{"compound": "cubic VCrMnGe", "space_group": "#216", "system": "uniaxial [110] strain of -1.2%", "method": "DFT (PBEsol)", "remark": "doubtful", "crystal density [g/cc]": 8.047, "average nearest-neighbor distance ⟨dNN⟩ [Å]": 2.479, "min. Cr–1NN distance [Å]": 2.480, "longest Cr–X distance (X = first-shell neighbor) [Å]": 2.501, "mean transverse strain ε_trans [%]": 0.382}
{"compound": "Kr", "space_group": "Fm-3m", "system": "at 4 GPa", "method": "GW (G0W0 from HSE06)", "calculated band gap [eV]": 11.47, "experiment": "Kr (solid, Fm-3m) at ambient pressure: band gap = 11.6 eV (single crystal)"}
{"compound": "tetragonal ordered GaP0.4As0.2Sb0.4", "space_group": "#119", "method": "PET-OMat-S (machine-learned potential)", "E_f [eV per atom]": -0.24}
{"compound": "LiAlSe2", "space_group": "I-42d", "method": "DFT-LDA", "remark": "doubtful: it includes the strain energy of another functional's geometry", "E_f [eV per atom]": -1.12}
{"compound": "2H-YCuO2", "space_group": "#194", "system": "under biaxial strain of -2.4% in the (10-10) plane", "method": "GW (G0W0 from HSE06)", "calculated minimum vertical band gap [eV]": 4.217}
{"compound": "trigonal PdNi6Co2In3", "space_group": "#156", "method": "PET-OMat-S (machine-learned potential)", "remark": "without LO-TO splitting", "maximum zone-center phonon frequency (no LO-TO splitting) [cm-1]": 250}
{"compound": "2H-WSe2", "method": "mTASK", "calculated band gap [eV]": 1.54, "experiment": "band gap = 1.2 eV (2H, bulk, indirect)"}
{"compound": "monoclinic H8Ni3P2O12", "space_group": "#14", "method": "PBEsol+U", "magnetization M [Bohr magnetons per atom]": 0.24}
{"compound": "trigonal AlGeP", "space_group": "#156", "method": "DFT (PBEsol)", "longitudinal sound velocity vl (polycrystalline) [km s⁻¹]": 6.475, "aggregate shear-wave velocity VS [km s⁻¹]": 3.718, "elastic-constant Debye temperature TD [K]": 443.5}
{"compound": "Na3Ag3As2", "space_group": "R-3m", "method": "DFT (PBEsol)", "calculated minimum vertical band gap [eV]": 0.432}
{"compound": "tetragonal Ta2FeCu", "space_group": "#123", "system": "keeping the Hf2FeCu lattice", "method": "DFT (PBEsol)", "remark": "doubtful", "average electron speed at the Fermi level [10⁵ m/s]": 2.584}
{"compound": "monoclinic YSbCu2Te4", "space_group": "#10", "method": "r2SCAN meta-GGA", "crystal density [g/cc]": 6.147, "average nearest-neighbor distance ⟨dNN⟩ [Å]": 2.720, "length of lattice vector a [Å]": 7.042, "b-axis lattice constant [Å]": 4.368, "cell length c [Å]": 7.469, "lattice angle β of the conventional cell [°]": 94.22}
{"compound": "orthorhombic LaFeSe3", "space_group": "#62", "system": "AFM, alternating (110) planes", "method": "r2SCAN meta-GGA", "volume [Å³ per atom]": 23.8}
{"compound": "rhombohedral PtSSe", "space_group": "#166", "system": "R-3m atomic arrangement with 25% mixed pairs", "method": "r2SCAN+D3(BJ)", "length of lattice vector a [Å]": 3.623, "cell length c [Å]": 32.04, "crystal density [g/cc]": 8.372, "average nearest-neighbor distance ⟨dNN⟩ [Å]": 2.436}
{"compound": "tetragonal Rb3OsS4", "space_group": "#139", "method": "DFT-LDA", "remark": "doubtful: it includes the strain energy of another functional's geometry", "E_f [eV per atom]": -0.76}
{"compound": "orthorhombic ordered BeZnS0.5Te1.5", "space_group": "#25", "system": "under 1 GPa", "method": "B1WC", "calculated minimum vertical band gap [eV]": 2.363, "median optical transition energy [eV]": 5.988}
{"compound": "cubic Cd3PbTe4", "space_group": "#221", "method": "DFT-LDA", "Poisson's ratio (Voigt–Reuss–Hill average)": 0.299, "longitudinal sound velocity vl (polycrystalline) [km s⁻¹]": 3.475, "aggregate shear-wave velocity VS [km s⁻¹]": 1.859, "elastic-constant Debye temperature TD [K]": 203.4}
{"compound": "tetragonal ordered PbZr0.5Ti0.5O3", "space_group": "#123", "method": "mBJ", "remark": "doubtful", "effective mass of electrons [mₑ]": 1.01}
{"compound": "rhombohedral MoFeIrSi", "space_group": "#160", "method": "r2SCAN meta-GGA", "E_f [eV per atom]": -0.31}
{"compound": "rock-salt HgO", "space_group": "Fm-3m", "system": "started as rocksalt", "method": "DFT-LDA", "electronic density of states near the Fermi level (within about 0.2 eV) [states/eV per atom]": 0.377, "average electron speed at the Fermi level [10⁵ m/s]": 3.302}
{"compound": "PtAu8", "space_group": "I4/mmm", "method": "r2SCAN+SOC", "electronic density of states near the Fermi level (within about 0.2 eV) [states/eV per atom]": 0.296}
{"compound": "tetragonal V3PdCu", "space_group": "#107", "method": "vdW-DF2", "calculated band gap [eV]": 0.00}
{"compound": "tetragonal MgZrIn", "space_group": "#129", "method": "HSE06 hybrid DFT", "electronic density of states near the Fermi level (within about 0.2 eV) [states/eV per atom]": 0.507}
{"compound": "triclinic Sn2VTe4", "space_group": "#2", "method": "DFT (PBEsol)", "E_f [eV per atom]": -0.19}